{"compound": "amorphous HfO2 with 6.7 OH per nm²", "system": "surface Hf atom (bonded to 6 O, and to F of the adsorbate; 3.3 Å below the adsorbate-free surface's top heavy atom) beside intact adsorbed CHF3, coverage 0.84 per nm²", "method": "PBEsol ΔSCF on r²SCAN+rVV10 geometries", "remark": "its lab check passed, but had no case like this; one small patch, and a learned potential made the glass; less sure for a transition metal in a compound", "core-level Hf 4f7/2 binding-energy shift (relative to the substrate's own line) [eV]": 0.29}